First-principles data

formula, symmetry, case, theory, remark, result
"dissociative ionization of gaseous Ni(O2CH)2 by electron impact to give Ni(O2CH), rearranged O2CH⁺ and 2 outgoing electrons", -, -, B2GP-PLYP-D3(BJ)//ωB97X-D3(BJ), not checked against measurements; a ground state's spin is unsure, thermochemical threshold energy at 0 K 11.27 eV
sapphire (alumina), -, "Ba_{Al} defect, off-centre Ba configuration, q = -1, n_def = 1 × 10^20 cm^-3, phonon–electron scattering omitted", HSE06 (partly with r2SCAN force constants) + T-matrix and Boltzmann transport, the same calculation in r2SCAN missed its lab check on dopants that give free carriers, mean phonon-defect scattering rate from the mass change alone (2 THz) 1.8 ns⁻¹; mean phonon-defect scattering rate from the mass change alone (3 THz) 19 ns⁻¹; mean phonon-defect scattering rate from the mass change alone (4 THz) 220 ns⁻¹; mean phonon-defect scattering rate from the mass change alone (6 THz) 120 ns⁻¹; mean phonon-defect scattering rate from the mass change alone (8 THz) 73 ns⁻¹; mean phonon-defect scattering rate from the mass change alone (12 THz) 42 ns⁻¹
gaseous Bi(tBu)Cl2, -, -, PBE0-D3(BJ), -, dipole moment 4.10 D; HOMO energy -7.03 eV; theoretical HOMO-LUMO gap 5.21 eV; zero-point energy 322.4 kJ/mol; standard entropy at 298 K 435 J/(mol K); harmonic wavenumber of the strongest infrared band 3015 cm-1
"copper (110) surface, bare before adsorption, with 2.8 × 10¹⁴ H atoms/cm² adsorbed", -, "reaction 1/2 H2(g) → H(surface), 0.72 nm² surface cell", r2SCAN+rVV10, this method missed its lab check, mean reaction energy (from zero up to this coverage) -0.31 eV; mean reaction energy (from 1.4 per nm² up to this coverage) -0.31 eV
amorphous In-Ga-Zn-O (In:Ga:Zn = 1:1:2), -, "O atom (bonded to 1 In and 3 Zn; 3.12 Å from the defect) at an O vacancy (charge +2; the missing O was bonded to 1 In and 3 Zn; nearest metals In at 2.1 Å, Zn at 2.3 Å, Zn at 2.5 Å, Zn at 2.8 Å and Ga at 3.4 Å)", HSE06 on r2SCAN geometries, such values missed their lab check; a learned potential made the glass, quadrupole coupling C_Q of ¹⁷O 1.65 MHz
gaseous tBuOH, -, name: tert-butanol, ωB97X-D3(BJ), -, zero-point energy 3.712 eV
F atom loss from gaseous OF2 to form OF, -, -, ωB97M-V//ωB97X-D3(BJ), not checked against measurements, bond dissociation energy at 0 K 1.65 eV
YAG (YAG), Ia-3d, "P_{i} defect, μi = μi(pure element) for every species", HSE, a lower state may be missing; an unsure finite-size correction; not checked against measurements, formation energy with Fermi level at valence band top (charge +5) -9.78 eV
Ag (silver), Fm-3m, Al_{Ag} defect, RPBE + defect scattering theory, -, residual resistivity in the dilute limit 2.13 μΩ cm per at.%
LaMg3, Fm-3m, r2SCAN structure, r2SCAN + SOC, -, product ρλ of resistivity and mean free path (constant mean free path) 17.4 ×10⁻¹⁶ Ω m²
isolated Co adatom on Mo(110) with 0.25 ML of Co substituted into the surface layer, -, -, transition-state theory on RPBE with PBEsol's prefactor, "not checked against measurements; the added element's arrangement is assumed; the prefactor is assumed, and may be tenfold off", rate per path of exchange with a surface atom (25 °C) 0.0036 s⁻¹; rate per path of exchange with a surface atom (100 °C) 3.7 s⁻¹; rate per path of exchange with a surface atom (250 °C) 9900 s⁻¹; rate per path of exchange with a surface atom (400 °C) 790000 s⁻¹
amorphous InGaZnO4 (cooled at 270 K/ps), -, "O atom (neighbours Ga at 1.83 Å (which has 4 O), Zn at 2.07 Å (4 O), Zn at 2.07 Å (3 O), In at 2.14 Å (6 O); 3.06 Å from the defect) at an O vacancy (charge +2; the missing O was bonded to 1 In, 1 Ga and 1 Zn; nearest metals Zn at 2.1 Å, In at 2.5 Å, Ga at 3.0 Å, Ga at 3.1 Å and Ga at 3.5 Å)", r2SCAN with a full core hole, such values missed their lab check; a learned potential made the glass, shift of the onset of the O K-edge absorption (relative to the same atom without the defect) 0.70 eV; shift of the centroid of the O K-edge absorption (relative to the same atom without the defect) 0.32 eV
MgO (magnesium oxide), Fm-3m, Re_{Mg} defect, r2SCAN with HSE06 band edges, the carriers may be the host's own; a charge may not be stable, highest stable charge 4 e
gas-phase reaction Ge(dmp)2 → Ge(dmp) + dmp, -, dmp: 3-dimethylaminopropyl, a collision-limit estimate on ωB97M(2)//PBE0-D3(BJ), not checked against measurements, log10 of an upper bound on the high-pressure rate constant in s⁻¹ (200 °C) -9.9; log10 of an upper bound on the high-pressure rate constant in s⁻¹ (300 °C) -4.4; log10 of an upper bound on the high-pressure rate constant in s⁻¹ (400 °C) -0.5
"antipolar orthorhombic (Pbca) ZrO2 doped with 9.38 cat.% Ca, charge-compensated by oxygen vacancies on 4.69% of the O sites", -, "stress-free, Zr29Ca3O61 SQS supercell, one configuration", LDA, not checked against measurements, shortest edge of the pseudocubic cell 5.039 Å; middle edge of the pseudocubic cell 5.095 Å; longest edge of the pseudocubic cell 5.157 Å
"SiO2(101) (α-cristobalite, 4.9 single silanols/nm²)", -, "band of the antisymmetric C-H stretch of CH3 bonded to C (12 modes per cell) at the reacting site after the step O-H* + Mo(NtBu)2(NMe2)2 → O-Mo(NtBu)2(NMe2)* + HNMe2, cell area 1.6 nm²", GGA-PBEsol, such values missed their lab check in r2SCAN+rVV10; the product may have lower forms, harmonic wavenumber (intensity-weighted mean) 3036 cm-1
amorphous In-Ga-Zn-O (In:Ga:Zn = 2:1:2), -, "O atom (bonded to 1 In, 1 Ga and 2 Zn; 3.40 Å from the defect) at an O vacancy (charge 0; the missing O was bonded to 1 In, 1 Ga and 1 Zn; nearest metals Ga at 1.5 Å, Zn at 1.6 Å, In at 2.2 Å, Zn at 3.3 Å and Zn at 3.4 Å)", HSE06 on r2SCAN geometries, such values missed their lab check; a learned potential made the glass, quadrupole coupling C_Q of ¹⁷O 1.79 MHz
"HF adsorbed on GaN(10-10), with one OH on each top Ga and one H on each top N", -, "coverage 1.01 per nm², intact", r2SCAN+rVV10, not checked against measurements, adsorption energy (negative if bound) -0.86 eV
the gas-phase reaction SiH3CH3 → CH3 + SiH3, -, -, RPBE//PBE0-D3(BJ), not checked against measurements, reaction enthalpy at 298 K 332.5 kJ/mol
gas-phase dissociative ionization e⁻ + CoCp(CO)(PH3) → CoCp(CO)⁺ + PH3 + 2 e⁻, -, -, r2SCAN-D4//ωB97X-D3(BJ), not checked against measurements; the double hybrid and the other functionals disagree; a ground state's spin is unsure, thermochemical threshold energy at 0 K 8.87 eV
bare Pt(111), -, "reaction [C5H14NSi]* + MoO2Cl2 → Cl* + [C5H14NSi]MoO2Cl* at a full inhibitor layer of (dimethylamino)trimethylsilane (bound by SiMe3(NMe2) → SiC5H14N* + ½ H2; 1.8 per nm²), 1.67 nm² cell", optB88-vdW//r2SCAN+rVV10, not checked against measurements, reaction energy (from the separated reactants to the adsorbed products) -0.60 eV
aqueous oxidation of the Ge-Ge bond of Ge(GeH3)(OH)2-GeH3 (a cluster model of germanium) by peracetic acid with HF, -, "stepwise oxidation mechanism, with 3 additional explicit waters, etchant as a preformed complex at 1 M", r2SCAN-D4/SMD//B3LYP-D4, "this method missed its lab check; no saddle was found, so a constrained structure stands in for it", "Gibbs energy of the first transition state relative to the separated reactants (Ge-O forms, 25 °C) 54.6 kJ/mol"
gaseous V(OMe), -, name: methoxovanadium, r2SCAN-D4//ωB97X-D3(BJ), "the triplet is spin-contaminated, so the true gap may differ much", electronic energy of the triplet relative to the quintet 0.74 eV
the gas-phase dissociative electron attachment e⁻ + GeH3 → GeH2⁻ + H, -, -, B2GP-PLYP-D3(BJ)//ωB97X-D3(BJ), not checked against measurements, thermochemical threshold energy at 0 K 1.38 eV
orthorhombic Pca2₁ HfO2, -, "(011) film, biaxial strain ε = +2%, uniform switching, spacer layer becoming polar and polar layer becoming spacer", r2SCAN+rVV10, this method missed its lab check; real films switch at far lower fields, intrinsic coercive field from the path's steepest slope (forward) 13.2 MV/cm; intrinsic coercive field from the path's steepest slope (backward) 13.1 MV/cm
amorphous CaMgSi2O6, -, "reaction Si-O + H2O → Si-OH + H-O of one molecule with one Si-O bond, at one 1.59 Å bond picked as typical, with the attacked Si bonded to 4 O, and the leaving O to 1 Si and 2 Ca at angles of 129° and 130° to the bond", r2SCAN+rVV10, this method missed its lab check on reaction energies; a learned potential made the glass; other bonds change too; the search is unsure in glasses with a metal; the attacked bond doesn't fully break, "free energy of reaction (each gas at 1 bar, 25 °C) 0.93 eV; free energy of reaction (each gas at 1 bar, 400 °C) 1.61 eV; free energy of reaction (each gas at 1 bar, 900 °C) 2.48 eV"
the gas-phase ligand exchange Ni(CH2CHCH2)Cp + Si2H6 → NiHCp + CH2CHCH2SiH2SiH3, -, -, ωB97M-V//ωB97X-D3(BJ), not checked against measurements, "activation enthalpy at 298 K (from separated reactants, triplet path) 99.9 kJ/mol"
reaction 2 NiCp2(g) + 3 SiH2Cl2(g) → Ni2Si(s) + 4 CpH(g) + 2 SiCl2(g) + 2 HCl(g), -, -, CCSD(T) with measured sublimation enthalpies and rev-vdW-DF2's formation energy of the solid, -, reaction enthalpy at 298 K 2.51 eV
"a 3-atom Ta cluster on θ-TaN(0001), with a full layer of NH in the places of the next N", -, "lowest form found, including any reaction with the surface", r2SCAN+rVV10, "this method missed its lab check; it reacts with the surface, and a lower structure may well be missing; the program warned about an electronic state; the slab's magnetism may be an artefact; an idealized termination", binding energy per atom against isolated adatoms (positive if bound) -0.29 eV; energy per atom relative to the bulk metal -0.15 eV; binding energy per atom against free atoms (positive if bound) 8.45 eV
Ta (tantalum), Im-3m, pure shear stress on the (110) plane in the [1-11] direction, r²SCAN, -, strain normal to the plane (at 1.4% shear strain) 0.0 %; strain normal to the plane (at 3.5% shear strain) 0.0 %; strain normal to the plane (at 7% shear strain) 0.1 %; strain normal to the plane (at 10.5% shear strain) 0.0 %; strain normal to the plane (at 11.4% shear strain) -0.2 %
"oxygen vacancy in amorphous mixed In–Ga oxide, metal ratio In:Ga = 1:1", -, "structure 6, 180 atoms per cell", HISS, a learned potential made the glass; not checked against measurements, "transition level below conduction band (+2/0, between each charge's most stable site) -0.29 eV"
"B-doped wurtzite AlN (25% of cations replaced), dopants in full columns along [0001]", -, "Al36B12N48 cell relaxed to zero stress, spatially uniform P reversal passing through the layered hexagonal configuration", r²SCAN, not checked against measurements, "switching barrier 470.1 meV per formula unit; energy of the reversed state relative to the start, with the dopants left in place 0.0 meV per formula unit"